DFT results

Crystal	Space group	Method	Remark	Result
AgTbBaTe3	Cmcm	r2SCAN and r2SCAN+rVV10	-	electronic permittivity 7.98; ionic permittivity 7.97; refractive index 2.82; birefringence 0.168; reflectance below the gap 0.228; electronic polarisability 32.1 Å³ per formula unit
NbV3P6O24	P1	HSE06 hybrid DFT	-	electronic permittivity 3.78; refractive index 1.94; birefringence 0.077; reflectance below the gap 0.103; electronic polarisability 51.3 Å³ per formula unit
Rb2S2O3·H2O	C2/m	HSE06 hybrid DFT	-	electronic permittivity 2.54; refractive index 1.59; birefringence 0.082; reflectance below the gap 0.053; electronic polarisability 13.4 Å³ per formula unit
inverse spinel In2MgO4	P4122	HSE06 hybrid DFT	-	electronic permittivity 3.77; refractive index 1.94; birefringence 0.003; reflectance below the gap 0.103; electronic polarisability 10.0 Å³ per formula unit
pyrochlore Ru2Cd2O7	-	HSE06 hybrid DFT	-	electronic permittivity 9.86; refractive index 3.14; birefringence 0.000; reflectance below the gap 0.267; electronic polarisability 23.2 Å³ per formula unit
GaSrGeH	P3m1	r2SCAN meta-GGA	-	electronic permittivity 13.4; ionic permittivity 5.97; refractive index 3.66; birefringence 0.727; reflectance below the gap 0.326; electronic polarisability 14.7 Å³ per formula unit
Ta2TeO8	C2/m	r2SCAN meta-GGA	has imaginary modes	electronic permittivity 3.67; refractive index 1.92; birefringence 0.231; reflectance below the gap 0.099; electronic polarisability 18.1 Å³ per formula unit; highest polar longitudinal frequency 970 cm-1
Sn2GeF8	C2/m	HSE06 hybrid DFT	-	electronic permittivity 2.65; refractive index 1.63; birefringence 0.037; reflectance below the gap 0.057; electronic polarisability 14.6 Å³ per formula unit
YSrBS4	P21/m	r2SCAN meta-GGA	has imaginary modes	electronic permittivity 5.36; refractive index 2.31; birefringence 0.121; reflectance below the gap 0.157; electronic polarisability 20.8 Å³ per formula unit; highest polar longitudinal frequency 666 cm-1
MnCrTiP3O12	R3c	HSE06 hybrid DFT	-	electronic permittivity 3.22; refractive index 1.79; birefringence 0.028; reflectance below the gap 0.081; electronic polarisability 22.3 Å³ per formula unit
Ag2GeO3	Cmc21	HSE06 hybrid DFT	-	electronic permittivity 4.27; refractive index 2.07; birefringence 0.059; reflectance below the gap 0.121; electronic polarisability 10.7 Å³ per formula unit
AuYBaSe2S	Cmcm	HSE06 hybrid DFT	-	electronic permittivity 6.79; refractive index 2.61; birefringence 0.138; reflectance below the gap 0.198; electronic polarisability 23.9 Å³ per formula unit